one niobium atom incorporated substitutionally on the titanium sublattice 4.2 Å beneath the C49-TiSi2(021) surface terminated by silicon, axes a < c < b / r2SCAN+rVV10 on rescaled rev-vdW-DF2 geometries (remark: the same calculation in rev-vdW-DF2 missed its lab check on pure metals; the real surface would probably be partly covered by its own adatoms) / substitutional formation energy E_form (Nb supplied by solid niobium, Ti removed to solid titanium) 0.19 eV / segregation energy relative to the equivalent site 4.5 Å below the surface (negative if this site is favored) -0.07 eV